Simulation summary

With LAK with a full core hole on r²SCAN geometries, we obtain for an O atom (neighbours Ga at 1.86 Å (which has 4 O), In at 2.06 Å (5 O), In at 2.21 Å (6 O)) in amorphous-phase InGaZnO4 (defect-free, quenched sample 8, rearranged to a lower-energy structure, broadened by 1 eV, energy axis aligned to the experimental ZnO peak) (remark: not checked against measurements; a learned potential made the glass) a cross section at the 1st of 3 maxima in the O K-edge NEXAFS spectrum of 0.83 Mb, an absolute height of the 2nd of 3 peaks in the oxygen K-edge absorption spectrum of 1.10 Mb and a σ_peak (O K-edge XAS, peak 3 of 3) of 0.47 Mb.
Calculations on Ru (P63/mmc) (in tension along [2-1-13], other stresses relaxed) with r2SCAN yield a stiffness of the softest long-wavelength acoustic mode at a tensile strain of 5% of 141.3 GPa.